{"compound": "c-CH2CH2CH2CH2CH2CH2/Mo(111)", "method": "optB88-vdW//rev-vdW-DF2", "remark": "the same calculation in rev-vdW-DF2 missed its lab check", "E_ads (negative if bound) [eV]": -0.68, "formation energy referenced to gas-phase CH4 and H2 [eV]": 3.14}